Calculated properties

Compound  System  Functional  Remark  Result
AbBcA BaCcB to AbBcA CbAaC sliding transition in a bilayer of α-In2Se3-type In2S3 with the fourfold sides outward  with +2% biaxial strain applied, stacking notation starts at the bottom, capitals mark anions  DFT (LDA)  not checked against measurements; a change to the β form may be easier than sliding  activation energy for interlayer sliding 27.35 meV per unit cell; areal sliding energy barrier 2.075 meV Å⁻²
parallel-stacked bilayer BN sliding from the Ab Bc to the Ab Ca configuration  vertical pressure Pz = 0.5 GPa, site labels in bottom-up order, uppercase anions  rev-vdW-DF2  not checked against measurements; this method probably binds layers somewhat too strongly  activation energy for interlayer sliding 4.83 meV per unit cell; areal sliding energy barrier 0.886 meV Å⁻²
bilayer of ZrSSe (S-Zr-Se from the bottom) sliding from AbC AcB to AbC BaC stacking  stacking listed bottom to top, anions in uppercase  r2SCAN+rVV10  not checked against measurements  barrier height for sliding out of AbC AcB stacking 11.24 meV per unit cell; maximum interlayer shear stress for sliding out of AbC BaC stacking 254 MPa